Crystal  Space group  Case  Theory  Remark  Specific surface energy [J/m2]
CsCaSbBr₆  P312  (112̄0) slab, slab thickness = 14.7 Å  HISS  doubtful: it includes the strain energy of another functional's geometry  0.13
Ca3Mg3In2Ga  P-62m  (10-10) surface, 6.9 Å film  PET-OMat-S (machine-learned potential)  -  0.72
V₂TaNb₂C₅  C2/m  (110) slab, slab thickness = 11.6 Å  r2SCAN  -  3.14
Ag₃Al  C2/c  (001) slab, slab thickness = 11.7 Å  PBEsol  -  1.00
Mg₃Hf₂TaN₆  C2/m  (100) slab, slab thickness = 19.9 Å  r2SCAN  -  1.34
Ni2ZnAl2  P-3m1  (0001) surface, 4.9 Å film  LDA  doubtful: it includes the strain energy of another functional's geometry  1.85
TiNb₁₀  C2/m  (001) slab, slab thickness = 12.3 Å  MACE-MPA-0 (machine-learned potential)  -  2.40
MgZnO2  Pmmn  (100) surface, 9.0 Å film  rigid-ion Morse (force field)  -  1.98
Y₃Ru₂In  P4/mmm  (101) slab, slab thickness = 9.8 Å  HSE06  doubtful: it includes the strain energy of another functional's geometry  1.63
La₃Zn₂  I4/mmm  (110) slab, slab thickness = 7.9 Å  vdW-DF3-opt2  -  0.91
MnNiF6  R-3  (11-20) surface, 7.4 Å film  r2SCAN  -  1.16
Ca2HfPbO6  P21/c  (010) surface, 8.7 Å film  r²SCAN+rVV10  doubtful: it includes the strain energy of another functional's geometry  1.51